Computed values

Within RPBE ΔSCF on r²SCAN+rVV10 geometries, a surface Ti atom (bonded to H and 8 Si, and to C of the adsorbate; level with the adsorbate-free surface's top heavy atom) beside reacted Ta(NMe2)5 (split into C8H24N4Ta (on Si and Ti) and C2H6N (on Ti)) on bare (001) surface of C54-TiSi₂ (adsorption density 0.64 nm⁻²) (remark: its lab check passed, but had no case like this; the thin slab distorts; the surface is metastable, as it has a lower form; other products may be lower) is found to have a XPS chemical shift of Ti 2p3/2 from the substrate component of 0.37 eV.
Within RPBE on rescaled r²SCAN geometries, an interstitial O atom (Oᵢ) in Al₃Nb [#139] (p(O₂) = 1 bar, compound formation neglected) (remark: not checked against measurements; beyond the dilute limit, so only a formal value) is found to have a common logarithm of the equilibrium O-to-host atom ratio in solid solution at 100 °C of 9.8, a common logarithm of the equilibrium O-to-host atom ratio in solid solution at 400 °C of 3.4 and a common logarithm of the equilibrium O-to-host atom ratio in solid solution at 800 °C of 0.5.
Within DD-r²SCAN, an interstitial Y atom (Yᵢ) in Si-I (most stable configuration of each charge state) is found to have an Ω_rel for q = +2 with E_F at the valence-band maximum of 26.0 Å3, a V_rel (q = +2, E_F = CBM) of 20.5 Å3, a rate of change of the formation energy with equibiaxial tensile strain in (001), charge +2, Fermi level at the top of the valence band of -203 meV/%, a dE_f/dε for uniaxial stress ∥ [110] (ε > 0 in tension, q = +2, E_F = E_VBM, min. over orientations) of -98 meV/% and a maximum strain derivative of the defect formation energy over orientations, uniaxial tension along [110], charge state +2, Fermi level at the VBM of -92 meV/%.
Within r²SCAN-D4//ωB97X-D3(BJ), the gas-phase dissociative ionization e⁻ + MgCl(NHMe) → MgCl⁺ + NHMe + 2 e⁻ (remark: not checked against measurements) is found to have a thermodynamic threshold (T = 0 K) of 10.63 eV.